First-principles data

1. TiNbMo2 (Fm-3m, no. 225): DFT (r2SCAN) shear modulus 39.0 GPa, Young's modulus 110 GPa, Poisson ratio 0.41, density 8.54 g/cm³, hydrostatic bulk modulus 202 GPa, universal anisotropy index 1.1